Calculated properties

Task: estimate the DD-RSH-CAM result for the Liᵢ defect in orthorhombic Si₂CN₄ in #41 (remark: this charge state isn't settled).
Answer: nearest-neighbour Li–N distance, charge state -1 1.90 Å, nearest-neighbour Li–N distance, charge state -2 2.08 Å, nearest-neighbour Li–N distance, charge state -3 2.07 Å and nearest-neighbour Li–N distance, charge state -5 2.04 Å